[dielectric-dependent range-separated hybrid r2SCAN] vanadium-on-zirconium defect in a suspended monolayer of 1T-ZrSe2 (remark: depends on the cell's size; the defect holds the carrier little better than the perfect sheet does; such values missed their lab check): (+1/0) thermodynamic transition level above the valence band edge = -0.08 eV, (+1/0) thermodynamic transition level below the conduction band edge = 1.90 eV, ε(+1/0) − E_vac = -6.58 eV